Calculated properties

Calculations on Pb3HfNb2O9 (space group Cmmm) (+2% biaxial strain in the (100) plane, other dimensions held) with DFT-PBE yield a density of states within about 0.4 eV of the Fermi energy of 0.319 states/eV per atom.